{"compound": "rhombohedral ordered AlAs₀.₄P₀.₆", "space_group": "R3m, rhombohedral", "method": "SG4", "volume [A^3/atom]": 21.2}